First-principles data

We ran r2SCAN+rVV10 on a surface O atom (bonded to 3 Mo, and to Al of the adsorbate; 0.2 Å above the adsorbate-free surface's top heavy atom; one of 2 alike) beside reacted AlCl3 (split into AlCl2 (on O) and Cl (on Mo)) on Mo(110)-(2×1) with 0.5 ML of O in threefold hollow sites (surface concentration Γ = 0.89 nm⁻²) (remark: other products may be lower) and found that its shortest O–Mo bond length is 2.10 Å, its d_max(O–Mo) is 2.20 Å and its distance from surface O to the bonded Al atom of the adsorbate is 1.81 Å.